Simulation summary

L21 TiCo₂Ga; PBEsol (remark: without LO-TO splitting); top optical phonon: 270 cm⁻¹